DFT results

| Crystal | Symmetry | System | Functional | Remark | Result | experiment |
|---|---|---|---|---|---|---|
| C1 Si3 | P3m1 | neutral O at an interstitial site, 36-atom host supercell, Si-rich regime | r²SCAN | doubtful: it includes the strain energy of another functional's geometry | energy of formation -3.1 eV | - |
| SrS | - | (110) film, about 8 Å thick, with Ca for the outermost Sr | optB88-vdW | - | electron affinity χ 2.6 eV | - |
| ordered LiTa0.5Nb0.5O3 | R-3 | - | GGA-PBEsol | doubtful: the cell's symmetry or starting geometry may have kept it from a lower structure | calculated energy band gap 2.7 eV | - |
| cesium cobalt trichloride | P6_3/mmc | - | DFT-LDA | doubtful: it includes the strain energy of another functional's geometry | E_f -1.4 eV/atom | - |
| MnP-type platinum silicide(010) slab | - | slab thickness = 3.6 Å | r²SCAN | - | workfunction 5.2 eV | PtSi (Pnma): work function 4.97 eV |
| potassium phosphide(0001) slab | P6_3/mmc | slab thickness = 20.3 Å | GGA-PBE | - | average nearest-neighbor distance ⟨dNN⟩ 3.342 angstrom; height difference between the highest and lowest nuclei in the film 18.70 angstrom; minimum nearest-neighbour distance 3.312 angstrom | - |
| ordered Sn0.25Ge0.75 | P3m1 | Ga-for-Ge substitution (next to 4 Ge), substituted fraction x = 1/27 | DFT-LDA | doubtful: it includes the strain energy of another functional's geometry | substitution energy E_sub -0.2 eV | - |
| ordered In0.4Ga0.2Al0.4P(11-20) slab | R3m | slab thickness = 4.0 Å | r²SCAN | - | electron affinity χ 3.6 eV | - |
| C1 Ge1 Si6(11-20) slab | P3m1 | slab thickness = 7.4 Å | GGA-PBE | - | average nearest-neighbor distance ⟨dNN⟩ 2.170 angstrom; height difference between the highest and lowest nuclei in the film 6.425 angstrom; minimum nearest-neighbour distance 1.805 angstrom | - |
| Cd1 Li4 P2(11-20) slab | R-3m | slab thickness = 4.4 Å | BLYP | - | surface energy γ 0.4 J m⁻² | - |
| dinickel germanide | P6_3/mmc | Cd-for-Ge substitution, 16.7% Cd doping | SCAN | - | average DOS within approximately ±0.4 eV of the Fermi level 0.591 states/eV per atom | - |
| NbWMo2S8 | Pmm2 | - | GFN1-xTB (tight binding) | - | average DOS within approximately ±0.4 eV of the Fermi level 0.368 states/eV per atom | - |
| Ge1 Ni1 Pt1 Si1(100) slab | P2_1 | slab thickness = 14.6 Å | AM05 | doubtful: it includes the strain energy of another functional's geometry | surface energy γ 1.0 J m⁻² | - |
| B4 N3 P1 | P-43m | - | PET-OMAD-S (machine-learned potential) | - | E_f -0.7 eV/atom | - |
| Au2 Ga2 In1 | P6_3/mmc | - | DFT-LDA | doubtful: it includes the strain energy of another functional's geometry | E_f -0.2 eV/atom | - |
| ordered In0.4Al0.6 | P-1 | - | GGA-PBE | doubtful | average DOS within approximately ±0.4 eV of the Fermi level 0.409 states/eV per atom | - |